When an inhibitor layer of trimethoxy(propyl)silane (bound by Si(nPr)(OMe)3 → SiC5H13O2* + CH3O*) on amorphous MoO<sub>3</sub> with an OH density of 4.1 nm⁻², as a model of native Mo oxide (1.46 nm² surface unit cell) is calculated with rev-vdW-DF2//r2SCAN+rVV10 (remark: r2SCAN+rVV10 missed its lab check on layers' densities and losses; not fully relaxed; one patch of a glass that a learned potential made; the reference surface relaxed to a lower form), the reaction energy per added molecule (from 0.7 to 1.4 per nm²) is -1.03 eV and the reaction energy per added molecule (from 1.4 to 2 per nm²) is -0.03 eV. We ran r2SCAN ΔSCF on B on Si's site next to Zn on Si's site in diamond cubic Si [Fd-3m] (charge -1, atom: Zn with 3 Si at 2.33 Å and 1 B at 2.98 Å, part of the defect) (remark: such values missed their lab check, which had only other elements; one k-point can split like atoms by about 0.3 eV) and found that its initial-state part of the Zn 2p shift (relative to Zn on Si's site at charge -2) is 0.48 eV. We ran binary-encounter-Bethe (BEB) theory on Hartree-Fock orbitals with an ωB97M-V threshold on gaseous MgMe (name: methylmagnesium) (remark: not checked against measurements) and found that its peak total electron-impact ionization cross section is 7.15 Å² and its electron energy at the peak of the ionization cross section is 50 eV. When wurtzite GaN with Er on 25% of the cation sites (stress-free, one quasi-random Ga36Er12N48 cell) is calculated with HSE (remark: the same calculation in r2SCAN+rVV10 missed its lab check), the optical permittivity perpendicular to c is 5.46 and the optical permittivity along c is 5.55. We ran PBEsol ΔSCF on r2SCAN+rVV10 geometries on a P atom (bonded to 5 F, and to O of the surface) of intact adsorbed PF5 on SiO<sub>2</sub>(101) (α-cristobalite, single SiOH: 4.9 nm⁻²) (0.61 nm⁻² coverage) (remark: its lab check passed, but had no case like this; at best metastable, as a reacted form is lower) and found that its core-level P 2p3/2 binding energy (from the vacuum level of the adsorbate-free surface, calibrated to one measured line) is 142.10 eV. When a C atom (bonded to 3 H and C; one of 3 alike) of intact adsorbed tBuNH2 on clean NiAl(110) slab (1.08 nm⁻² coverage) is calculated with r2SCAN ΔSCF on r2SCAN+rVV10 geometries (remark: not checked against measurements), the initial-state part of the C 1s shift (relative to C bonded to 3 H and C in gaseous tBuNH2, after adding the adsorbate-free surface's work function) is 1.41 eV. We ran rev-vdW-DF2 on the reaction CC(O)O* → CO2* + C* on Ir(111) (remark: not checked against measurements) and found that its reaction energy (each species adsorbed separately) is -0.21 eV. When SiF<sub>3</sub>_ad on the Si-terminated (112) facet of tetragonal MoSi<sub>2</sub> in the presence of 7.3 preadsorbed silicon atoms per nm² (1.24 nm² surface supercell) is calculated with r2SCAN+rVV10//rev-vdW-DF2 (remark: the same calculation in rev-vdW-DF2 missed its lab check on clean surfaces; the surface itself rearranges; the layer rearranges into a lower form than its reference; the search may have missed a lower arrangement of the layer), the formation energy (against HF(g), SiH4(g) and H2(g)) is -4.99 eV and the change in adsorption energy from the clean surface (positive if weaker) is -0.05 eV. We ran rev-vdW-DF2 on NH2 adsorbed on Rh(111) precovered with 9.9 O per nm² (1.01 nm² cell) (remark: the layer rearranges into a higher form than its reference, and a lower one may exist; the search may have missed a lower arrangement of the layer) and found that its shortest bond from adsorbate N to surface Rh is 2.04 Å and its N-H bond length within the adsorbate is 1.03 Å. We ran LAK on r2SCAN geometries on an In atom (bonded to 5 O; 3.72 Å from the defect) at an O vacancy holding two H (charge +2; as one H on metal and a hydroxyl; the missing O was bonded to 1 In and 3 Zn; nearest metals Zn at 1.8 Å, In at 2.0 Å, Zn at 2.4 Å, Zn at 2.4 Å and In at 3.6 Å) in amorphous phase of In-Ga-Zn-O with 5:1:6 cation stoichiometry (remark: such values missed their lab check, which had only other elements; a learned potential made the glass; includes a lasting rearrangement of the glass) and found that its quadrupole coupling C_Q of ¹¹⁵In is 105 MHz. When the SiHCl<sub>3</sub>* → SiCl<sub>3</sub>* + H* step on ruthenium/silicon-terminated CsCl-type RuSi(110) is calculated with harmonic transition-state theory on optB88-vdW//rev-vdW-DF2 (remark: the same calculation in rev-vdW-DF2 missed its lab check on barriers; the path may rise further; it probably has a faster way to split; only an estimate, as no saddle converged), the log10 of the forward rate constant in s⁻¹ (200 °C) is 12.2, the log10 of the forward rate constant in s⁻¹ (300 °C) is 12.2, the log10 of the forward rate constant in s⁻¹ (400 °C) is 12.2, the log10 of the backward rate constant in s⁻¹ (300 °C, per site at unit coverages) is 1.6 and the log10 of the reaction probability per collision from the gas (300 °C) is -0.6. We ran LC-ωPBE-D3(BJ)/SMD//B3LYP-D4 on the aqueous cleavage of the Si-O bond of Si(OH)3-OTi(OH)3 (a cluster model of a silicate of Ti) by H3PO4 (3 further explicit waters, etchant at 1 mol/L, associative path) (remark: this method missed its lab check; includes the metal's uptake of water; the metal may hold too few waters; forms with a further bridge, which can be much lower, were left out) and found that its Gibbs energy of the product complex relative to the separated reactants (25 °C) is 20.4 kJ/mol.